ωB97M-V/SMD//B3LYP-D4 gives the aqueous cleavage of the Sc-O bond of Sc(OH)2(H2O)-OSc(OH)2(H2O) (a cluster model of Sc2O3) by acid hydrolysis with H3O⁺ (3 further explicit waters, etchant at 1 mol/L, hydrolysis) (remark: this method missed its lab check; the metal has fewer neighbors than in many solids, so may react far more easily than its film; the metal may hold too few waters; ωB97M-V's barriers on metals are below measured ones; forms with a further bridge, which can be much lower, were left out) an activation free energy at 25 °C (largest rise from the reactants or any earlier minimum) of 64.6 kJ/mol and a log₁₀(k_TST/s⁻¹) per bond (25 °C, [etchant] = 1 M) of 1.5.